{"compound": "BaMgPH", "space_group": "P63mc", "system": "-3% biaxial strain in the (0001) plane", "method": "PET-OMAD-S+D3(BJ) (machine-learned potential)", "lowest optical phonon at the zone centre (negative if imaginary) [cm⁻¹]": 73.88}
{"compound": "GaCdZr4", "space_group": "I422", "system": "uniaxial strain ∥ [110]: +2%, transverse dimensions constant", "method": "HSE06", "lowest optical phonon at the zone centre (negative if imaginary) [cm⁻¹]": 96.63}